First-principles data

Q: What does r2SCAN give for MnPdAu4 in C2/m, No. 12?
A: The electric field gradient asymmetry η at the manganese nucleus is 0.18.

Task: estimate the r2SCAN with HSE06 band edges result for vanadium substituting for magnesium in L-Mg2NF (optimal growth conditions for forming the defect).
Answer: defect formation energy with EF halfway between the VBM and CBM 1.60 eV

Task: estimate the r2SCAN+rVV10 result for the 197Au Mössbauer spectrum of BiAuS2 in Cm, No. 8.
Answer: quadrupolar splitting for Au -4.87 mm/s, electric field gradient Vzz at Au -45.0 ×10²¹ V/m² and electric field gradient asymmetry η at the gold nucleus 0.37

Q: What does r2SCAN with spin–orbit coupling give for ScTiNb in P4/nmm?
A: The MCA constant is 0.013 MJ/m³ and the magnetic anisotropy energy (MAE) is 0.0049 meV per magnetic atom.

Q: What does r2SCAN give for SrNi2Cu in R-3m?
A: The average on-site plus induced spin moment μs per Ni is 0.20 μB.

Task: estimate the r2SCAN result for Sc3GaS in Pnma.
Answer: electric field gradient Vzz at Ga 6.80 ×10²¹ V/m², electric field gradient asymmetry η at the gallium nucleus 0.56, Ga quadrupolar coupling magnitude 28.1 MHz, highest Ga NQR frequency 14.8 MHz, electric field gradient Vzz at S -0.48 ×10²¹ V/m² and electric field gradient asymmetry η at the sulfur nucleus 0.33

Q: What does r2SCAN give for Pa3Hg in P4/mmm, No. 123?
A: The electric field gradient Vzz at Hg is 11.3 ×10²¹ V/m², the electric field gradient asymmetry η at the mercury nucleus is 0.00, the Hg quadrupolar coupling magnitude is 106 MHz and the highest Hg NQR frequency is 52.8 MHz.

Task: estimate the HSE06 result for Rb2BiMg3F12 in R-3m, No. 166.
Answer: calculated minimum direct band gap 1.59 eV

Task: estimate the r2SCAN result for Bi2PdAuO6 in P2_1/c, No. 14.
Answer: electric field gradient Vzz at Au -12.2 ×10²¹ V/m² and electric field gradient asymmetry η at the gold nucleus 0.86

Task: estimate the r2SCAN result for Sc3Fe2Ge3 in Cmcm (remark: With all its spins parallel, the crystal lies 26 meV per spin above this order in r2SCAN, which is far less than in the model. So its spins don't follow the model, and none of these values can be relied on).
Answer: Néel point 288 K, mean-field transition temperature TMF 428 K, width of the magnon spectrum 169 meV, max. magnon speed 52 km s⁻¹ and spin-wave velocity along the slowest direction 36 km s⁻¹

Task: estimate the r2SCAN+rVV10 result for AgAlTeSe in I2_12_12_1, No. 24.
Answer: one-dimensional rms displacement of Ag atoms at 0 K 0.056 angstrom, one-dimensional rms displacement of Al atoms at 0 K 0.054 angstrom, one-dimensional rms displacement of Te atoms at 0 K 0.042 angstrom and one-dimensional rms displacement of Se atoms at 0 K 0.047 angstrom

Q: What does r2SCAN with spin–orbit coupling give for La2VAgN in P4/mmm?
A: The MCA constant is 0.40 MJ/m³ and the magnetic anisotropy energy (MAE) is 0.28 meV per magnetic atom.

Q: What does r2SCAN with HSE06 band edges give for tungsten substituting for antimony in BaBiSbO6 in P-31c, No. 163 (chemical potentials set by the host's decomposition products)?
A: The E_form at the VBM (q = +1) is -1.04 eV.

Task: estimate the DD-RSH-CAM result for a titanium-on-strontium antisite defect in K2NiF4-type strontium orthotitanate (remark: further charges may be stable).
Answer: (2+/1+) level's depth below the conduction band minimum 0.74 eV

Task: estimate the r2SCAN with HSE06 band edges result for oxygen substituting for nitrogen in Mg2InSbN4 in Pmn2_1, No. 31 (2a site (0, 0.68, 0.63), in equilibrium with the host's decomposition products).
Answer: E_form at the VBM (q = +1) -0.38 eV

Q: What does r2SCAN with spin–orbit coupling give for VMn5Ga2 in I4/mmm, No. 139?
A: The anisotropy field is 1.0 T.

Q: What does r2SCAN give for Ba2FeIr3O12 in R-3m, No. 166?
A: The electric field gradient Vzz at Ir is -22.4 ×10²¹ V/m², the electric field gradient asymmetry η at the iridium nucleus is 0.71, the Ir quadrupolar coupling magnitude is 442 MHz and the highest Ir NQR frequency is 239 MHz.

Task: estimate the r2SCAN+rVV10 with HSE06 band edges result for orthorhombic Sr2Ta2O7(010) contacted by tetragonal NbP(001) (remark: this method failed a lab check: a barrier's change between two metals on one substrate).
Answer: n-type Schottky barrier height 1.38 eV and p-type Schottky barrier height 2.98 eV

Task: estimate the r2SCAN with spin–orbit coupling result for BaSn2O3 in C2/c, No. 15.
Answer: thermopower S at 600 K (undoped, direction of second-highest electrical conductivity) -898 uV/K

Task: estimate the r2SCAN with HSE06 band edges result for the tellurium vacancy in YAlTeO6 in P-31c, No. 163 (optimal growth conditions for forming the defect).
Answer: E_form at the VBM (q = +3) 4.81 eV and E_form at the VBM (q = +2) 6.18 eV

Q: What does r2SCAN with spin–orbit coupling give for BiFeO4 in Cmmm?
A: The Fe orbital moment for magnetization along [1 −0.07 0] is 0.016 μB and the orbital magnetic moment of iron with spins along c is 0.015 μB.

Task: estimate the HSE06 with spin–orbit coupling result for VFeRuAl in F-43m, No. 216.
Answer: intrinsic carrier concentration at 300 K 1.7e+13 cm^-3

Task: estimate the r2SCAN with HSE06 band edges result for titanium substituting for niobium in KLi4NbO5 in P-1, No. 2 (optimal growth conditions for forming the defect).
Answer: E_form at the VBM (q = +2) 0.31 eV, E_form at the VBM (q = 0) 1.42 eV and E_form at the VBM (q = -1) 2.79 eV

Task: estimate the HSE06 result for Y on Cu's site in YCuTe2 in P3m1 (remark: further charges may be stable).
Answer: (2+/1+) level relative to the valence band maximum 0.60 eV and (2+/1+) level's depth below the conduction band minimum 0.53 eV

Q: What does HSE06 give for Sn on Ag's site in Ag2BeSnSe4 in I-4 (site 2a at 0 0 0)?
A: The (2+/1+) level relative to the valence band maximum is 0.04 eV, the (2+/1+) level's depth below the conduction band minimum is 1.39 eV, the (1+/0) level relative to the valence band maximum is 1.42 eV and the (1+/0) level's depth below the conduction band minimum is 0.02 eV.

Q: What does r2SCAN give for Nb2Mn3Ir in C2, No. 5?
A: The magnetization M is 0.00 μ_B/atom.

Q: What does r2SCAN with spin–orbit coupling give for NbV2Se4 in C2/m, No. 12?
A: The Nb orbital moment for magnetization along [1 −0.92 0.71] is -0.050 μB, the V orbital moment for magnetization along [1 −0.92 0.71] is -0.022 μB, the Nb orbital moment for magnetization along [0.07 0.18 1] is -0.035 μB and the V orbital moment for magnetization along [0.07 0.18 1] is -0.011 μB.

Q: What does r2SCAN+rVV10 give for KHg2RuCl8 in P-1, No. 2?
A: The Hg quadrupolar coupling magnitude is 94.6 MHz and the highest Hg NQR frequency is 52.8 MHz.

Task: estimate the r2SCAN with spin–orbit coupling result for CaFe2Ge3 in Cmcm.
Answer: MCA constant 0.017 MJ/m³ and magnetic anisotropy energy (MAE) 0.0054 meV per magnetic atom

Q: What does r2SCAN give for lithium iridate in C2/c, No. 15?
A: The B/G is 1.85, the longitudinal sound velocity is 5.46 km s⁻¹, the shear wave velocity is 3.06 km s⁻¹, the Debye sound velocity vD is 3.41 km s⁻¹, the Debye temp. is 491 K and the minimum lattice thermal conductivity is 1.5 W/(m·K).

Task: estimate the r2SCAN with spin–orbit coupling result for LaFe2Ga2C in P4/mmm, No. 123.
Answer: orbital magnetic moment of gallium with spins along c -0.006 μB

Q: What does HSE06 with spin–orbit coupling give for FeAs4 in C2/m, No. 12?
A: The Seebeck coefficient S of the undoped material in its most conductive direction at 300 K is 232 uV/K, the Seebeck coefficient S of the undoped material in its most conductive direction at 600 K is 61 uV/K, the Seebeck coefficient S of the undoped material in its most conductive direction at 900 K is 19 uV/K, the thermopower S at 300 K (undoped, direction of second-highest electrical conductivity) is -548 uV/K, the thermopower S at 600 K (undoped, direction of second-highest electrical conductivity) is -518 uV/K and the thermopower S at 900 K (undoped, direction of second-highest electrical conductivity) is -326 uV/K.